Simulation summary

With HSE12, we obtain for MgSiB$_4$ (P6/mmm) a D(E) averaged from about 0.2 eV below to about 0.2 eV above E$_F$ of 0.113 states/eV per atom.
Calculations on Sr2RuSnO6 (P4/mmm) with SevenNet-l3i5 (machine-learned potential) yield a bulk modulus of 153 GPa.
With DFT (r2SCAN), we obtain for ScGaB$_2$O$_6$ (R-3) a theoretical E$_{gap}$ of 5.0 eV.
With hybrid DFT (HSE06), we obtain for PbSnMgTe3 (C2/m) (C2 order with 57% unlike pairs) a volume per atom of 31 Å³ per atom.
Calculations on Pb$_3$SnS$_3$Se (R3m) with rSCAN (remark: doubtful) yield an electron effective mass of 0.14 m_0.
With DFT (r2SCAN), we obtain for MoTiCSi (R3m) (P = 3 GPa) a volume per atom of 13 Å³ per atom.
With DFT (r2SCAN), we obtain for Na$_3$Zn (Fm-3m) a lowest Γ-point phonon frequency excluding acoustic modes (imaginary reported as negative) of 74.01 cm^-1.
With DFT (r2SCAN), we obtain for Y$_4$HfZr$_3$O$_{14}$ (R-3m) ((0001) in-plane biaxial strain of +3%) a strain energy per atom of 21.87 meV per atom and an average in-plane stress (tensile positive) of 8.726 GPa.
With PET-OMat-S (machine-learned potential), we obtain for Cr$_8$Al (I4/mmm) (+1% [001] uniaxial strain) a strain energy per atom of 1.109 meV per atom and an applied uniaxial stress (σ > 0 for tension) of 2.974 GPa.
With vdW-DF2, we obtain for C$_{15}$H$_{15}$N$_3$O$_2$ (P-1) (P = 3 GPa) a theoretical E$_{gap}$ of 1.2 eV.
Calculations on GaAl4P4Sb (R3m) with hybrid DFT (HSE06) yield a theoretical E$_g$ (direct) of 0.954 eV.
With r2SCAN+rVV10, we obtain for Pb$_2$Hg$_4$SSe$_5$ (P3m1) a volume per atom of 31 Å³ per atom.
With MACE-MPA-0+D3(BJ) (machine-learned potential), we obtain for Y4Bi2Se9 (P-1) a formation enthalpy of -1.4 eV atom⁻¹.
Calculations on NiCu$_6$ (R-3m) with PET-OMat-S (machine-learned potential) yield an elastic stiffness constant C$_{11}$ of 260.7 GPa, an elastic stiffness constant C$_{12}$ of 118.2 GPa, an elastic stiffness constant C$_{13}$ of 79.07 GPa, an elastic stiffness constant C$_{33}$ of 299.3 GPa and an elastic stiffness constant C$_{44}$ of 32.40 GPa.
Calculations on In$_8$As$_7$Sb (R3) with DFT (PBEsol) yield a unit cell dimension a of 10.61 Å, a c-axis lattice parameter of 12.94 Å, a volumetric mass density of 6.181 g/cc, an avg. NN distance r$_{NN}$ of 2.644 Å, a shortest In–neighbor distance in the first coordination shell of 2.629 Å and a largest In–ligand distance in the first coordination shell of 2.838 Å.
Calculations on Cd2K2STeSe (Cm) ((001) biaxial strain, ε = -1.5%) with DFT (r2SCAN) (remark: doubtful) yield a directional harmonic mean hole mass ⟨1/m$_h$*⟩⁻¹ of 0.551 m_0.
Calculations on Mn$_4$Pt$_5$ (I4/mmm) with DFT (PBEsol) yield a formation enthalpy of -0.2 eV atom⁻¹.
Calculations on VSn$_2$ (Fddd) with hybrid DFT (HSE06) yield a D(E) averaged from about 0.4 eV below to about 0.4 eV above E$_F$ of 0.489 states/eV per atom.
With DFT (r2SCAN), we obtain for Mg$_2$TeSe$_5$ (C2/c) a volume per atom of 26 Å³ per atom.
Calculations on CsIF$_6$ (R-3m) with TASK (remark: doubtful) yield a directional harmonic mean hole mass ⟨1/m$_h$*⟩⁻¹ of 8.004 m_0.
With BEEF-vdW, we obtain for Mo3NP (Cmcm) a D(E) averaged from about 0.2 eV below to about 0.2 eV above E$_F$ of 0.758 states/eV per atom.
Calculations on Sn2TaZrO6 (R3m) with MACE-MPA-0 (machine-learned potential) yield a volume per atom of 15 Å³ per atom.
With hybrid DFT (HSE06), we obtain for U$_2$RhTl$_8$ (P4/mmm) a net magnetization of 0.5 μ_B/atom.
With DFT (PBEsol), we obtain for β-brass (CuZn) (remark: without LO-TO splitting) a highest-frequency Γ mode without LO–TO splitting of 210 cm^-1.